Computed values

Crystal & Case & Functional & Remark & Transition-state energy (relative to the separated reactants) [eV] & Activation barrier (from the adsorbed state) [eV] \\
\hline
a-SiO$_2$ with an OH site density of 4.1 sites/nm² & reaction [C2H3O2]* + Ru(EtCp)(NC4H4) → EtCp* + [C2H3O2]Ru(NC4H4) (Ru(EtCp)(NC4H4) = (ethylcyclopentadienyl)(pyrrolyl)ruthenium) at a full inhibitor layer of acetic acid (bound by AcOH + OH* → C2H3O2* + H2O; 3.4 per nm²), supercell area of 1.45 nm² & rev-vdW-DF2//r²SCAN+rVV10 & not checked against measurements; a higher saddle may lie on the way; from a constrained structure, not a true saddle; one patch of a glass that a learned potential made; the slab has a lower form & 2.04 & 2.66 \\